DFT results

GGA-PBEsol predicts that the (10-10) surface of SnGe in P63/mmc (6.7 Å film) has a WF of 4.54 eV.
GGA-PBEsol gives a (010) slab of MnP-type PdGe in Pnma, orthorhombic (7.2-Å-thick slab) a γ_surf of 1.37 J/m^2.